Computed values

Within r2SCAN, strontium platinum zinc germanide (Sr2Pt4ZnGe3) in P-4m2 is found to have a first-neighbor distance r(Pt–Ge) of 2.50 Å, a first-neighbor distance r(Pt–Zn) of 2.55 Å and a first-neighbor distance r(Sr–Zn) of 3.33 Å.
yttrium indium oxide (Y4In2O) in P21/m was studied in r2SCAN, where its first-neighbor distance r(Y–O) equals 2.20 Å and its first-neighbor distance r(Y–In) equals 3.10 Å.